Computed values

TaWCo3Cu in R3m (+0.5% isotropic strain within the (0001) plane) was studied in MACE-MPA-0 (machine-learned potential), where its cell volume per atom equals 12.6 Å^3/atom. Within DFT-PBE, Rb6ScAlO6 in Cm is found to have a cell volume per atom of 21.6 Å^3/atom. Within DFT (LDA), zincblende SiGe in F-43m is found to have a cell volume per atom of 20.6 Å^3/atom. Na2TaNbO6 in Pmm2 was studied in DFT-PBEsol, where its cell volume per atom equals 12.3 Å^3/atom.